HgAlSiO₄(OH) in Pnma, no. 62, (100) slab; r2SCAN; surface energy: 0.9 J/m2
(100) SnGe$_4$ surface in I4$_1$/a; r2SCAN+rVV10; surface energy: 1.2 J/m2
(001) Nb$_5$C$_4$H surface in I4/m; r2SCAN; surface energy: 1.7 J/m2
(110) HfCdCaS$_4$ surface in P4$_1$22; r2SCAN (remark: may be polar); surface energy: 0.7 J/m2
ZnSc2Se4 in Fd-3m, (100) surface; r2SCAN+rVV10; surface energy: 0.7 J/m2
(001) Mg$_3$Zn$_{16}$AlO$_{21}$H$_{20}$F$_{19}$ surface in P1; r2SCAN; surface energy: 0.7 J/m2
(010) Hg$_2$MgCs$_2$Te$_4$ surface in Ibam; r2SCAN; surface energy: 0.1 J/m2
(130) Ta$_{15}$C$_{13}$ surface in Immm; r2SCAN; surface energy: 1.8 J/m2
(010) bismuth scandium oxide surface in Pnma; r2SCAN; surface energy: 0.8 J/m2
(10$\bar{2}$) AlGa$_4$BeIr$_6$ surface in P2$_1$; r2SCAN; surface energy: 2.0 J/m2
(001) Mo$_2$SeS$_3$ surface in Pnma; r2SCAN; surface energy: 0.0 J/m2
Mo3GaSi5 in Pnma, (101) surface; r2SCAN; surface energy: 2.2 J/m2
(211) Cr$_3$MgN$_4$ surface in Pm$\bar{3}$m; r2SCAN; surface energy: 2.3 J/m2
(10$\bar{1}$) gadolinium disilicate surface in P2$_1$/c; r2SCAN; surface energy: 0.7 J/m2
Na2SnGeP2 in Pmn21, (010) surface; r2SCAN+rVV10 (remark: may be polar); surface energy: 0.8 J/m2
(10$\bar{1}$2) GaPt$_3$Ge$_5$ surface in P3m1; r2SCAN; surface energy: 0.8 J/m2
(302) In$_2$SbAs surface in P4$_1$2$_1$2; r2SCAN+rVV10; surface energy: 0.5 J/m2
(010) MgLiCs$_{13}$Ge$_{16}$ surface in P2$_1$/c; r2SCAN (remark: perhaps lowered by a distortion); surface energy: 0.2 J/m2
DyPaO4 in Fd-3m, (111) surface; r2SCAN (remark: may be polar); surface energy: 1.3 J/m2
(100) WSi$_7$Se$_8$S$_7$F surface in P1; r2SCAN+rVV10; surface energy: 0.1 J/m2
(101) IrAl$_4$ScBa$_6$O$_{15}$ surface in Pc; r2SCAN (remark: perhaps lowered by a distortion); surface energy: 1.2 J/m2
(001) Ga$_2$TlKS$_4$ surface in C2/c; r2SCAN; surface energy: 0.2 J/m2
(131) CoTaB$_3$ surface in Cmcm, non-spin-polarized; r2SCAN; surface energy: 2.2 J/m2
(110) nickel trialuminide surface in C2/m, non-spin-polarized; r2SCAN; surface energy: 1.2 J/m2